Computed values

* CdHg2Zn2Se5 (R3m): PBEsol calculated VBM–CBM gap 0.00 eV
* tetragonal Ta4NiPt (I422): PBEsol calculated VBM–CBM gap 0.00 eV
* triclinic ordered In0.25Al0.75Sb0.75As0.25 (P1): LDA calculated VBM–CBM gap 0.66 eV
* monoclinic InGaAl2N3P (Cm): GW (G₀W₀@r²SCAN) calculated VBM–CBM gap 0.79 eV
* tetragonal V5Cr4Zn (110) surface (P4/mmm), 6.2 Å thick film: HSE06 calculated VBM–CBM gap 0.00 eV
* rhombohedral Ru (0001) surface (R-3m), 10.7 Å thick film: rev-vdW-DF2 calculated VBM–CBM gap 0.00 eV [experiment: bulk Ru (phase not stated): band gap = 0 eV (a metal, no gap)]
* SrCd6Zn2Ag2 (Amm2): PBEsol calculated VBM–CBM gap 0.00 eV
* Pt3Ni2Al (Cmmm): HSE06 calculated VBM–CBM gap 0.00 eV
* orthorhombic BaInGaO4 (Imma): DD-RSH-CAM calculated VBM–CBM gap 3.92 eV
* orthorhombic VFe2Pd6 (Fmmm): MS0 (remark: doubtful) calculated VBM–CBM gap 0.00 eV
* monoclinic Tl4ZrTe4 (110) surface (C2/m), 8.1 Å thick film: HSE06 calculated VBM–CBM gap 1.48 eV
* rhombohedral K2InTiCl6 (R-3): r2SCAN calculated VBM–CBM gap 0.67 eV
* ScZr2Zn5 (I4/mmm): r2SCAN calculated VBM–CBM gap 0.00 eV
* trigonal Na2CdSTe (11-20) surface (P3m1), 4.6 Å thick film: HSE06 calculated VBM–CBM gap 2.81 eV
* tetragonal YIrSi3 (100) surface (I4mm), 6.2 Å thick film: MS-PBEl calculated VBM–CBM gap 0.00 eV
* orthorhombic BaCu3O4 (Cmmm): r2SCAN (remark: doubtful) calculated VBM–CBM gap 0.48 eV
* tetragonal Ba2Sr4Bi3O2 (100) surface (I4/mmm), 7.6 Å thick film: HSE06 calculated VBM–CBM gap 0.00 eV
* Ni4Au2Ag3 (C2/m): PBEsol calculated VBM–CBM gap 0.00 eV
* monoclinic NbRh (010) surface (P2_1/m), 9.1 Å thick film: r2SCAN calculated VBM–CBM gap 0.00 eV [experiment: bulk NbRh (L1_0, P4/mmm): band gap = 0 eV (a metal, no gap)]
* Ag4Al3 (R-3m), (11-20) surface, 7.2 Å film: LDA calculated VBM–CBM gap 0.00 eV
* hexagonal BaPdAs (11-20) surface (P-6m2), 4.3 Å thick film: HISS calculated VBM–CBM gap 0.00 eV
* cubic NaBaHgBi (F-43m): HSE06 calculated VBM–CBM gap 1.07 eV
* tetragonal Y5PtTe4 (110) surface (I4/mmm), 6.0 Å thick film: HSE06 calculated VBM–CBM gap 0.00 eV
* tetragonal MgNi2Al (110) surface (P4/mmm), 8.1 Å thick film: HSE06 calculated VBM–CBM gap 0.00 eV